Simulation summary

## Al2 K3 P3 (P2_1/m, #11)
r²SCAN+rVV10 results
b-axis hole effective mass: 0.76 m_e
hole mass 6° off the c-axis: 1.7 m_e
hole mass 6° off the bc-plane normal: 5.8 m_e

## La2 N5 P1 Th1 (I4/mcm, #140)
DFT-r2SCAN results
basal-plane hole effective mass: 0.61 m_e
effective mass of holes in the c direction: 9.6 m_e

## N3 P1 Sr2 (Cmce, #64)
DFT-r2SCAN results
m*_h,a: 0.75 m_e
b-axis hole effective mass: 1.4 m_e
effective mass of holes in the c direction: 2.3 m_e

## Ag1 Br6 Cr1 Na2 (R3, #146)
r²SCAN+U+rVV10 results
basal-plane hole effective mass: 2.2 m_e
effective mass of holes in the c direction: 1.7 m_e

## ordered Mg0.5Cd0.5Po (R3m, #160)
r²SCAN+rVV10 results
basal-plane hole effective mass: 0.48 m_e
effective mass of holes in the c direction: 1.6 m_e

## Fe4OF6 (P42/nmc)
r²SCAN+U results
effective mass of holes in the c direction: 40 m_e

## Ba3 Ge1 Se4 (Pmn2_1, #31)
r²SCAN+rVV10 results
m*_h,a: 0.74 m_e
b-axis hole effective mass: 2.8 m_e
effective mass of holes in the c direction: 3.0 m_e

## Cs3 O8 Pu1 Y3 (R-3m, #166)
DFT-r2SCAN results
basal-plane hole effective mass: 5.7 m_e
effective mass of holes in the c direction: 43 m_e